DFT results

Cs2SCl4Br2 (I4/mmm) by hybrid DFT (HSE06) -> lattice parameter along the a axis 7.593 Å, c-axis length 10.34 Å, theoretical density 3.339 g cm⁻³, avg. NN distance r_NN 2.667 Å